Calculated properties

We ran PBE+D3(BJ) on Janus SnSSe (remark: without LO-TO splitting) and found that its highest Γ-point phonon frequency is 306 cm-1.